Formula	Symmetry	Case	Method	Remark	Change in total cell magnetization due to one vacancy [Bohr magnetons]
hexagonal N6 Re10 Ti1 V1	P-6m2, no. 187	Vac<sub>N</sub>[0] defect	r2SCAN meta-GGA	-	0.00
monoclinic Al2 Si2 Te7	C2, no. 5	V<sub>Si</sub>[0] defect	r2SCAN meta-GGA	-	0.00
orthorhombic K1 S4 Sm1 Sr2	Cmmm, no. 65	V<sub>S</sub>[0] defect	r2SCAN meta-GGA	4f moments left out	0.00
trigonal Ge1 Li2 Sr3 Te2	P-3m1, no. 164	V<sub>Te</sub>[0] defect	r2SCAN+rVV10	-	0.00